In-Ga-Zn oxide (amorphous, 4:2:3 metal atomic ratio), In atom (bonded to 5 O; 3.70 Å from the defect) at interstitial H (charge +1; as a hydroxyl; nearest metals Zn at 2.3 Å, Zn at 2.6 Å, Zn at 2.7 Å, In at 2.8 Å and In at 2.8 Å) / LAK on r2SCAN geometries (remark: such values missed their lab check, which had only other elements; a learned potential made the glass) / ¹¹⁵In nuclear quadrupole coupling constant (C_Q): 126 MHz
Au [Fm-3m], substitutional Ag on the Au site at the maximum of the generalized stacking fault energy (GSFE) curve for 1/6[11-2] slip on the (111) plane / r2SCAN (remark: not checked against measurements) / E_seg at the site nearest the fault plane, negative for binding: 0.020 eV / minimum segregation energy among sites near the fault, negative if attractive: 0.000 eV / Δγ per 1% of sites (dilute random solution estimate): 0.7 mJ/m²
F incorporated interstitially just under the mixed Al–Ir termination of IrAl(110), 2.0 fluorine atoms per nm², in the most stable of the sites lying up to 2.15 Å under the surface / BEEF-vdW on rescaled rev-vdW-DF2 geometries (remark: the same calculation in rev-vdW-DF2 missed its lab check on pure metals; a whole plane shifted sideways, so it may depend on the slab's size; reference state: has an imaginary mode, so a lower structure may lie near) / ΔE relative to on-surface F: 4.74 eV
initially bare Si0.5Ge0.5(100), with buckled dimers (p(2×2)), after adsorbing 4.9 HF per nm², 1.23 nm² surface cell / r2SCAN+rVV10 (remark: a rebuilt layer, which a real surface needn't reach; one random arrangement of the alloy) / back-bond scission count per cell: 8
gaseous ZnCp2, name: bis(cyclopentadienyl)zinc / binary-encounter-Bethe (BEB) theory on Hartree-Fock orbitals with an ωB97M-V threshold (remark: not checked against measurements) / peak electron-impact total ionization cross section (TICS): 24.4 Å² / electron energy at the peak of the ionisation cross section: 74 eV
gaseous Ir(SiH3)2(acac)(cod), acac: acetylacetonate, cod: 1,5-cyclooctadiene / ωB97X-D3(BJ) / dipole moment: 4.25 D
O vacancy with 2 N in place of 2 O beside it near the interface of amorphous HfO2 on amorphous InGa3Zn2O8, d_int = 0.2 Å (in a-HfO2, from interface #1) / r2SCAN (remark: one site in one model; one charge is only metastable; the glass itself may hold the carrier; includes a wider rearrangement of the stack; the defect moves or rebonds away from this site; the same calculation in HSE06 missed its lab check) / E(+3/+2) − EV, with EV of amorphous InGa3Zn2O8: 1.78 eV
gas-phase dissociation Hthd → (CH3)3CC(O)CHC(OH)C(CH2)(CH3)2 + H, parent molecule: 2,2,6,6-tetramethyl-3,5-heptanedione (enol) / r2SCAN-D4//ωB97X-D3(BJ) (remark: not checked against measurements) / BDE(0 K): 4.12 eV
reaction of Si(NHSiH3)2(OH)-NHSiH3 (SiN cluster model) with liquid water to break the Si-N bond, alternative associative route rather than the lowest found, in neat water with 3 additional explicit waters / PBE0-D3(BJ)/SMD//B3LYP-D4 (remark: this method missed its lab check; ωB97M-V's Si-N barriers are far below those from measured etch rates) / ΔG‡ at 25 °C (maximum rise in G from the reactants or any prior minimum): 103.3 kJ mol⁻¹
amorphous InGaZnO4, Zn atom (bonded to 5 O; 3.97 Å from the defect) at interstitial H (charge -1; as H on metal; nearest metals Ga at 1.6 Å, Ga at 2.6 Å, In at 2.7 Å, Zn at 2.9 Å and Ga at 3.0 Å) / LAK on r2SCAN geometries (remark: such values missed their lab check; a learned potential made the glass; usually not the lowest form at this charge) / ⁶⁷Zn NQCC (C_Q): -25.4 MHz
aqueous [MoO2F2(H2O)2], distorted octahedral, singlet / B3LYP-D4/C-PCM with no outer waters / highest vibrational wavenumber in the harmonic approximation: 3818 1/cm
gas-phase reaction Nb(OtBu)5 + NH3 → Nb(NH2)(OtBu)4 + tBuOH / transition-state theory on ωB97M-V//PBE0-D3(BJ) (remark: not checked against measurements; the saddle lies below the separated products; the barrier from the reactants' complex may be much higher) / decadic logarithm of the rate per molecule (s⁻¹) at T = 200 °C with 100 Pa of the co-reactant: -0.9 / decadic logarithm of the rate per molecule (s⁻¹) at T = 300 °C with 100 Pa of the co-reactant: -0.5 / decadic logarithm of the rate per molecule (s⁻¹) at T = 400 °C with 100 Pa of the co-reactant: -0.2
OSG network (SiCOH) of composition Si32C16O48H32 whose bridging units are 25% CH2, reaction Si-C + NH3 → Si-NH2 + H-C of one molecule with one Si-C bond, for one representative 1.87 Å Si–C bond, attacked Si coordinated by 2 O and 2 C, leaving C by 2 H and 2 Si, at 108°, 108° and 120° to the breaking bond / r2SCAN on r2SCAN+rVV10 geometries (remark: not checked against measurements; the glass is a bond-switching model) / encounter complex energy relative to the infinitely separated molecule and glass: -0.06 eV
amorphous GaZnO_x (Ga/Zn = 1/5), Zn atom (bonded to 4 O; 2.96 Å from the defect) at interstitial H (charge +1; as a hydroxyl; nearest metals Zn at 2.6 Å, Zn at 2.7 Å, Zn at 2.8 Å, Zn at 3.0 Å and Zn at 3.0 Å) / HSE06 on r2SCAN geometries (remark: such values missed their lab check; a learned potential made the glass; includes a lasting rearrangement of the glass) / ⁶⁷Zn NQCC (C_Q): 19.2 MHz
unsupported 5-cation-layer ZrO2 (111) slab cleaved from the cubic Fm-3m phase, in-plane lattice relaxed, with areas as cut, bare, held to its symmetry / r2SCAN+rVV10 (remark: not checked against measurements; keeps its phase only while its symmetry is held) / separation of cation layers 1 and 2 (layer 1 outermost, mean of the two faces): 2.972 angstrom / separation of cation layers 2 and 3 (layer 1 outermost, mean of the two faces): 3.024 angstrom
SiMe3(NMe2) adsorbed on bare bixbyite In2O3(111), molecularly adsorbed at 0.56 per nm² / HSE06-D3//r2SCAN+rVV10 (remark: not checked against measurements) / binding energy to the surface (negative if bound): -1.46 eV